r²SCAN predicts that YZnGa (space group Imm2) has a volume of 20 Å³ per atom.
HSE gives InGa4P4Sb (space group Imm2) an energy of formation of -0.4 eV per atom.
HSE06+D3 gives GeH<sub>3</sub>Cl (space group Cmc2<sub>1</sub>, no. 36) (+2% biaxial strain parallel to (001), zero out-of-plane strain) a mean electron mass of 0.59 electron masses.
PBEsol+SOC gives TiScP<sub>2</sub> (space group R-3m, no. 166) a calculated band gap of 0.0 eV.
evGW0@r2SCAN predicts that Ag<sub>6</sub>AsPO<sub>8</sub> (space group R3, no. 146) has a calculated smallest direct gap of 2.088 eV.
r²SCAN gives SnPbSTe (space group P4/mmm, no. 123) an energy of formation of -0.4 eV per atom.
PET-OMAD-S (machine-learned potential) predicts that Lu2Pt2O7 (space group Fd-3m) (-3.6% biaxial strain in the (111) plane) has an energy relative to the unstrained cell of 36.16 meV/atom and a mean in-plane stress, positive in tension of -13.41 GPa.
HSE gives BiRu<sub>2</sub>BaP (space group I4mm, no. 107) a volume of 23 Å³ per atom.